DFT results

According to r2SCAN+rVV10, Bi_5 cluster adsorbed on Rh(111) (adsorbed without reacting with the surface) (remark: this method missed its lab check; a larger cell may hold a lower, longer shape; the program warned about an electronic state; the slab's magnetism may be an artefact) has an energy of the heaped or upright form relative to the flat-lying form of 3.15 eV.

At the r2SCAN+rVV10 level, the etch step (*O)3Si(OH) + HCl(g) → (*O)2SiCl(OH) + *OH (HCl breaking the Si-O back bond) on amorphous SiO₂ surface with 1.4 free OH/nm² (four-coordinate Si site, Si-O = 1.62/1.63/1.65/1.66 Å in the initial state, 1.66 Å bond dissociates, 1.45 nm² periodic cell) (remark: one patch of a glass that a learned potential made; one site of one small amorphous model; the surface is metastable, as it has a lower form; charges from the smooth valence density) shows a summed Bader partial charge of the atoms supplied by the gas (transition state) of -0.06 e and a Bader charge summed over all atoms from the incoming gas in the adsorbed-product configuration of -0.12 e.